Calculated properties

We ran rev-vdW-DF2 on Br substituting for Te in free-standing monolayer GaTe and found that its lowest-energy charge state for a mid-gap Fermi level is 1 e.

When free-standing 2H-MoSe2 ML with W at one Mo site and an H atom adsorbed beside it is calculated with dielectric-dependent range-separated hybrid r2SCAN, the lowest-energy charge state for a mid-gap Fermi level is 0.00 e, the highest thermodynamically stable charge state is 1 e and the most negative stable charge state is -1 e.

When Co on W's site in free-standing monolayer 2H-WS2 is calculated with rev-vdW-DF2, the lowest-energy charge state for a mid-gap Fermi level is 0.00 e.

When an adatom of Se on the Se face on free-standing monolayer WSSe (Janus 2H) is calculated with dielectric-dependent range-separated hybrid r2SCAN, the lowest-energy charge state for a mid-gap Fermi level is 0.00 e, the highest thermodynamically stable charge state is 0.00 e and the most negative stable charge state is -1 e.

When Ti_ad on free-standing ML GaSe is calculated with r2SCAN+rVV10, the lowest-energy charge state for a mid-gap Fermi level is 0.00 e.

When F_Se in free-standing monolayer 1T-HfSe2 is calculated with dielectric-dependent range-separated hybrid r2SCAN, the lowest-energy charge state for a mid-gap Fermi level is 1 e, the highest thermodynamically stable charge state is 1 e and the most negative stable charge state is 0.00 e.

We ran dielectric-dependent range-separated hybrid r2SCAN on substitutional O on the Te site in freestanding 2H-MoTe2 monolayer and found that its lowest-energy charge state for a mid-gap Fermi level is 0.00 e, its highest thermodynamically stable charge state is 0.00 e and its most negative stable charge state is -1 e.

We ran HSE06 on Hf on Mo's site beside a vacancy of S in free-standing monolayer 2H-MoS2 and found that its lowest-energy charge state for a mid-gap Fermi level is -1 e, its highest thermodynamically stable charge state is 0.00 e and its most negative stable charge state is -2 e.

When substitutional CH2 on the Se site in a freestanding 2H-WSe2 monolayer is calculated with rev-vdW-DF2, the lowest-energy charge state for a mid-gap Fermi level is 0.00 e.

When H on P's site in free-standing monolayer phosphorene is calculated with HSE06, the lowest-energy charge state for a mid-gap Fermi level is 0.00 e and the only stable defect charge is 0.00 e.

We ran dielectric-dependent range-separated hybrid r2SCAN on Br substituting for S in free-standing monolayer GaS and found that its lowest-energy charge state for a mid-gap Fermi level is 1 e, its highest thermodynamically stable charge state is 1 e and its most negative stable charge state is -1 e.

We ran rev-vdW-DF2 on single Ti adatom on a freestanding 1T-ZrS2 monolayer (remark: a further charge may be stable) and found that its lowest-energy charge state for a mid-gap Fermi level is 1 e.